Task: estimate the r2SCAN meta-GGA result for the (110) surface of SmPtSi [I41md].
Answer: work function 3.83 eV

Q: What does r2SCAN meta-GGA give for the (101) surface of orthorhombic LaIrCu [Imma, no. 74]?
A: The work function is 2.68 eV.